zircon (ZrSiO₄), nitrogen on the oxygen site complexed with an oxygen monovacancy, charge 0, spin 1/2, about Cs symmetry, nucleus: N with 1 Si at 1.64 Å and 2 Zr at 2.11 to 2.12 Å, part of the defect, 1.64 Å from the atom with the most spin; PBEsol on HSE06 geometries (remark: this charge is never the stable one); isotropic ¹⁴N hfcc 12.2 MHz; nitrogen-14 anisotropic hyperfine parameter (A∥ − a)/2 6.11 MHz; quadrupolar coupling constant CQ for nitrogen-14 1.02 MHz; ∫(ρ↑ − ρ↓) dV over the atom's Voronoi cell 0.110 electrons
amorphous In-Zn-O with In:Zn = 1:2, Zn atom (bonded to 3 O and 1 H; to 4 O without the defect; 1.71 Å from the defect) at interstitial H (charge -1; as H on metal; nearest metals Zn at 1.6 Å, Zn at 1.7 Å, In at 2.8 Å, Zn at 2.8 Å and Zn at 3.3 Å); HSE06 on r²SCAN geometries (remark: such values missed their lab check; a learned potential made the glass; usually not the lowest form at this charge); ⁶⁷Zn quadrupole coupling constant (C_Q) 23.1 MHz
cubic AlNi (Pm-3m), vanadium on the nickel site, rich limits set by the pure elements or spontaneous vacancies, ignoring other compounds; optB86b-vdW on r²SCAN geometries (remark: not checked against measurements); solution energy of V under Ni-rich conditions, relative to bulk V 1.79 eV; solution energy of V under Al-rich conditions, relative to bulk V 0.73 eV
lone C ad-atom on Fe(100); r²SCAN+rVV10 (remark: not checked against measurements); Ead, free-atom reference (negative for exothermic adsorption) -7.802 eV